Formula  Symmetry  Functional  Remark  Energy relative to the composition-weighted average of Cs2InAlBr6 and Cs2InAlCl6 in their Fm-3m forms [meV atom⁻¹]
AlBr4Cl2Cs2In  No. 139  SevenNet-0+D3(BJ) (machine-learned potential)  doubtful: the cell and its end members may not have kept one structure  1.880